DFT results

| crystal | space group | lab value | theory | remark | frequency of the highest optical mode at Γ with LO–TO splitting [1/cm] |
|---|---|---|---|---|---|
| zirconium silicon sulfide (ZrSiS) | No. 129 | - | vdW-DF3-opt2 | the same as without the splitting, since it is a metal in vdW-DF3-opt2 | 344 |
| lithium metagermanate (Li2GeO3) | No. 36 | - | HSE06 hybrid DFT | - | 912 |
| germanium (Ge) | - | zone-centre LO phonon 298 cm⁻¹ (diamond, 290 K) | DFT (PBEsol) | the same as without the splitting, since it has no polar mode | 285 |
| 1T-platinum disulfide | - | - | DFT (PBE) | it relaxed far from the starting structure | 324 |
| strontium bismuth niobate (SrBi2Nb2O9) | No. 36 | - | HSEsol | - | 922 |
| rock-salt lanthanum monosulfide | - | - | r2SCAN meta-GGA | the same as without the splitting, since it is a metal in r²SCAN | 258 |
| europium(II) fluoride (EuF2) | No. 225 | zone-centre LO phonon 347 cm⁻¹ (fluorite, 298 K) | r²SCAN+rVV10 | the same as without the splitting, since it is a metal in r²SCAN+rVV10 | 295 |
| CuAs2O4 | P42/mbc | - | DFT (PBEsol) | - | 750 |